| Formula | System | Theory | Remark | Shortest bond from adsorbate Nb to surface O [Å] | Shortest hydrogen bond (O-H···Cl, from the surface's H to the acceptor) [Å] | Largest change in Nb-Cl bond length on adsorption [Å] |
|---|---|---|---|---|---|---|
| NbCl5 adsorbate on the (101) surface of α-cristobalite SiO2 with a single silanol coverage of 4.9 per nm² | adsorbed without dissociation, 0.61/nm² | r2SCAN+rVV10 | - | 2.31 | 2.40 | 0.088 |
| NbCl5/Si(100)-(2×1) with OH and H on opposite ends of each dimer and every OH on the same side of the row | adsorbed without dissociation, 0.85/nm² | r2SCAN+rVV10 | - | 2.19 | 2.35 | 0.080 |
| NbCl5 adsorbed on the hydroxylated anatase TiO2 (001) surface (4.7 terminal OH nm⁻²) | adsorbed without dissociation, 0.78/nm² | r2SCAN+rVV10 | the real surface's reconstruction is left out | 2.17 | 2.42 | 0.107 |